DFT results

Within dielectric-dependent r2SCAN hybrid on r2SCAN geometries, As_Ga substitutional defect at a 90° Shockley partial with Ga core in cubic GaP (space group F4̄3m) (Burgers vector 1/6⟨112⟩, line along ⟨110⟩, glide plane (111), core structure: glide set, with the double-period reconstruction, one defect per 15.4 Å of line) (remark: the same calculation in r2SCAN missed its lab check in Si; includes the potential of a charged line, which depends on the cell) is found to have a defect–dislocation binding energy at midgap EF, q = +2 at the core and q = +1 in the bulk, positive for attraction of 1.84 eV.
Oxygen on the arsenic sublattice at the B-core 30° Shockley partial dislocation in cubic AsB (space group F4̄3m) (Burgers vector 1/6⟨112⟩, line along ⟨110⟩, glide plane (111), core structure: glide set, with its core atoms paired along the line, one defect per 13.5 Å of line) was studied in r²SCAN (remark: this method missed its lab check in Si), where its Eb to the dislocation (q = +1, Eb > 0 attractive) equals 1.74 eV and its Eb to the dislocation (q = -1, Eb > 0 attractive) equals 1.50 eV.
Within HSE06 on r2SCAN geometries, substitutional Sc on the Si site at the C core of the basal 90° Shockley partial dislocation in hexagonal CSi (space group P6₃mc) (4H polytype, Burgers vector 1/3⟨1-100⟩, line along ⟨11-20⟩, glide plane (0001), core structure: glide set, with the single-period reconstruction, one defect per 12.3 Å of line) (remark: the same calculation in r2SCAN missed its lab check in Si) is found to have a defect–dislocation binding energy at EF = EV + 0.51 eV, positive for attraction of 1.95 eV and a defect–dislocation binding energy at EF = EV + 2.61 eV, positive for attraction of 1.16 eV.
P_Ga substitutional defect at a 30° Shockley partial with Ga core in cubic AsGa (space group F4̄3m) (Burgers vector 1/6⟨112⟩, line along ⟨110⟩, glide plane (111), core structure: glide set, with its core atoms paired along the line, one defect per 16.0 Å of line) was studied in r²SCAN (remark: this method missed its lab check in Si; includes the potential of a charged line, which depends on the cell), where its defect–dislocation binding energy at EF = EV + 0.18 eV, positive for attraction equals 1.63 eV and its defect–dislocation binding energy at EF = EV + 0.88 eV, positive for attraction equals 1.42 eV.
Within r2SCAN on PBEsol geometries, iridium replacing niobium at the pure screw (1/2)⟨111⟩ dislocation in cubic Nb (space group Im3̄m) (1/2⟨111⟩ dislocation, line along ⟨111⟩, one defect every 8.5 Å along the dislocation) (remark: this method missed its lab check in other metals; only the best place tried, as it's hardly bound or is repelled) is found to have a segregation energy to the dislocation, sign chosen so that positive means attraction of -0.07 eV.
Ni on In's site at the P core of the 90° Shockley partial in InP (space group F-43m) (Burgers vector 1/6⟨112⟩, line along ⟨110⟩, glide plane (111), core structure: glide set, with the double-period reconstruction, one defect per 16.7 Å of line) was studied in dielectric-dependent r2SCAN hybrid on r2SCAN geometries (remark: the same calculation in r2SCAN missed its lab check in Si; includes the potential of a charged line, which depends on the cell), where its Eb to the dislocation (q = -1, Eb > 0 attractive) equals 0.71 eV.
Within HSE06 on r2SCAN geometries, sodium on the zinc sublattice at the Se-core 30° Shockley partial dislocation in cubic SeZn (space group F4̄3m) (b = (1/6)⟨112⟩, line along ⟨110⟩, gliding on (111), most stable core structure found, 16.0 Å of dislocation line per defect) (remark: the same calculation in r2SCAN missed its lab check in Si; the core shifts or is rebuilt, so it depends on the defects' spacing; includes the potential of a charged line, which depends on the cell) is found to have a defect–dislocation binding energy at midgap EF, q = +1 at the core and q = -1 in the bulk, positive for attraction of 0.78 eV and an Eb to the dislocation (q = -1, Eb > 0 attractive) of 0.14 eV.
Within r²SCAN, Mo on Si's site at the Frank partial of interstitial type in Si (space group Fd-3m) (Burgers vector 1/3⟨111⟩, line along ⟨110⟩, fault plane (111), core structure: 5/7 ring, with every atom fourfold, one defect per 15.4 Å of line) (remark: this method missed its lab check) is found to have a defect–dislocation binding energy at EF = EV + 0.16 eV, positive for attraction of 1.50 eV and a defect–dislocation binding energy at EF = EV + 0.42 eV, positive for attraction of 1.47 eV.
Within HSE06 on r2SCAN geometries, O on an interstitial site at the Shockley partial with a 30° angle between Burgers vector and dislocation line in cubic C (space group Fd3̄m) (Burgers vector 1/6⟨112⟩, line along ⟨110⟩, glide plane (111), core structure: glide set, with its core atoms paired along the line, one defect per 10.1 Å of line) (remark: the same calculation in r2SCAN missed its lab check in Si) is found to have an Eb to the dislocation (q = 0, Eb > 0 attractive) of 4.98 eV.
Within dielectric-dependent r2SCAN hybrid on r2SCAN geometries, Cu interstitial at the Te-core 30° Shockley partial dislocation in cubic CdTe (space group F4̄3m) (b = (1/6)⟨112⟩, line along ⟨110⟩, gliding on (111), most stable core structure found, 18.5 Å of dislocation line per defect) (remark: the same calculation in r2SCAN missed its lab check in Si; includes the potential of a charged line, which depends on the cell) is found to have an Eb to the dislocation (q = +1, Eb > 0 attractive) of 1.25 eV.
Within HSE06 on r2SCAN geometries, Zn interstitial at the Sb-core 30° Shockley partial dislocation in cubic GaSb (space group F4̄3m) (Burgers vector 1/6⟨112⟩, line along ⟨110⟩, glide plane (111), core structure: glide set, with its core atoms paired along the line, one defect per 17.3 Å of line) (remark: the same calculation in r2SCAN missed its lab check in Si; an electronic state is unsure) is found to have a defect–dislocation binding energy at EF = EV + 0.1 eV, positive for attraction of 1.05 eV and a defect–dislocation binding energy at EF = EV + 0.65 eV, positive for attraction of 1.05 eV.
Be_Al substitutional defect at a 30° Shockley partial with Al core in cubic AlAs (space group F4̄3m) (Burgers vector 1/6⟨112⟩, line along ⟨110⟩, glide plane (111), core structure: glide set, with its core atoms paired along the line, one defect per 16.1 Å of line) was studied in HSE06 on r2SCAN geometries (remark: the same calculation in r2SCAN missed its lab check in Si; includes the potential of a charged line, which depends on the cell), where its defect–dislocation binding energy at midgap EF, q = +1 at the core and q = -1 in the bulk, positive for attraction equals 0.76 eV and its Eb to the dislocation (q = -1, Eb > 0 attractive) equals -0.11 eV.
Within r2SCAN on PBEsol geometries, Mo-site Re at an edge dislocation with b ∥ ⟨100⟩ in cubic Mo (space group Im3̄m) (b = ⟨100⟩, ξ ∥ ⟨011⟩, (011) glide plane, defect repeated periodically every 8.9 Å along the line) (remark: this method missed its lab check in other metals) is found to have a segregation energy to the dislocation, sign chosen so that positive means attraction of 0.50 eV.
Within r²SCAN, lithium on the zinc site at the undissociated screw dislocation in cubic SZn (space group F4̄3m) (Burgers vector 1/2⟨110⟩, line along ⟨110⟩, core structure: shuffle set, in the middle of a six-membered ring, one defect per 15.2 Å of line) (remark: this method missed its lab check in Si) is found to have an Eb to the dislocation (q = -1, Eb > 0 attractive) of 0.47 eV.
Interstitial O at the threading mixed (a+c) dislocation in AlN (space group P63mc) (Burgers vector 1/3⟨11-23⟩, line along [0001], glide plane (1-100), lowest core structure found, one defect per 10.0 Å of line) was studied in HSE06 on r2SCAN geometries (remark: the same calculation in r2SCAN missed its lab check in Si; may not be converged with the cell's size), where its Eb to the dislocation (q = 0, Eb > 0 attractive) equals 5.09 eV and its Eb to the dislocation (q = -2, Eb > 0 attractive) equals 5.57 eV.
Within HSE06 on r2SCAN geometries, Cd on Zn's site at the perfect basal screw dislocation in ZnO (space group P63mc) (Burgers vector 1/3⟨11-20⟩, line along ⟨11-20⟩, core structure: shuffle set, in the middle of a six-membered ring, one defect per 12.9 Å of line) (remark: the same calculation in r2SCAN missed its lab check in Si) is found to have an Eb to the dislocation (q = 0, Eb > 0 attractive) of 0.53 eV.
Within r²SCAN, C on an interstitial site at the Shockley partial with a 30° angle between Burgers vector and dislocation line in cubic Ge (space group Fd3̄m) (Burgers vector 1/6⟨112⟩, line along ⟨110⟩, glide plane (111), core structure: glide set, with its core atoms paired along the line, one defect per 16.1 Å of line) (remark: this method missed its lab check in Si) is found to have a defect–dislocation binding energy at midgap EF, q = -1 at the core and q = 0 in the bulk, positive for attraction of 1.73 eV and an Eb to the dislocation (q = 0, Eb > 0 attractive) of 1.63 eV.
Nb solute substituting for Ta at the 71° mixed dislocation with Burgers vector 1/2⟨111⟩ in cubic Ta (space group Im3̄m) (b = 1/2⟨111⟩, ξ ∥ ⟨111⟩, (110) glide plane, defect repeated periodically every 8.5 Å along the line) was studied in RPBE on PBEsol geometries (remark: the same calculation in r2SCAN missed its lab check), where its segregation energy to the dislocation, sign chosen so that positive means attraction equals 0.05 eV.
Oxygen on the antimony sublattice at the Al-core 90° Shockley partial dislocation in cubic AlSb (space group F4̄3m) (Burgers vector 1/6⟨112⟩, line along ⟨110⟩, glide plane (111), core structure: glide set, with the double-period reconstruction, one defect per 17.5 Å of line) was studied in dielectric-dependent r2SCAN hybrid on r2SCAN geometries (remark: the same calculation in r2SCAN missed its lab check in Si; the core shifts or is rebuilt, so it depends on the defects' spacing; includes the potential of a charged line, which depends on the cell), where its defect–dislocation binding energy at midgap EF, q = +1 at the core and q = -1 in the bulk, positive for attraction equals 1.02 eV.